DFT results

Q: What does PBEsol give for a sheet of ZnPS3?
A: The electron affinity (EA) is 3.44 eV.

Task: estimate the HSE06 result for the (0001) surface of Ti3In2 in R-3m (4.9 Å film).
Answer: magnetization M 0.75 Bohr magnetons per atom

Task: estimate the PBEsol result for Sb substituting for Se in Cs2MnSe2 in Ibam (1 in 12) (remark: not the ground state).
Answer: total spin magnetic moment of the cell 29 Bohr magnetons and maximum local spin moment 4.229 Bohr magnetons

Task: estimate the SOGGA result for Ta3WMn2 in P4/mmm.
Answer: electronic density of states near the Fermi level (within about 0.2 eV) 0.599 states/eV per atom

Q: What does PBEsol give for a (100)-oriented BaMgAg surface in P4/nmm (slab thickness = 9.4 Å)?
A: The surface energy σ is 0.56 J/m^2.

Q: What does MACE-MPA-0 (machine-learned potential) give for Ba substituting for La (site 4 of 4) in La4Au3Ag in Pm (1 in 16)?
A: The substitutional energy is 0.48 eV.

Q: What does PBE0 give for a neutral antimony vacancy (site 1 of 2) in Al8PAs5Sb2 in Cm (48-atom host supercell) (remark: doubtful: the run may have ended in a false, metastable or unconverged electronic or spin state)?
A: The calculated energy of the lowest unoccupied state relative to the highest occupied state is 0.000 eV, the total spin magnetic moment of the cell is 0.500 Bohr magnetons and the maximum local spin moment is 0.076 Bohr magnetons.

Task: estimate the HISS result for the (001) surface of CaCu2In in Pmma (14.3 Å film).
Answer: WF 3.58 eV

Q: What does HSE12s give for HgTl2SnI4 in C2/m?
A: The calculated E_gap is 2.25 eV.

Q: What does MS-B86bl give for a (101)-oriented SrCa2Au3 surface in P4/mmm (slab thickness = 10.3 Å) (remark: doubtful: it includes the strain energy of another functional's geometry)?
A: The surface energy σ is 0.75 J/m^2.

Q: What does r2SCAN+D3(BJ)-ATM give for a (10-11)-oriented Ce2N2Se surface in P-3m1 (slab thickness = 9.1 Å) (remark: doubtful: it includes the strain energy of another functional's geometry)?
A: The surface energy σ is 1.48 J/m^2.

Task: estimate the LAK result for a (110)-oriented LiCaCoH6 surface in F-43m (slab thickness = 4.7 Å).
Answer: electron affinity (EA) 2.02 eV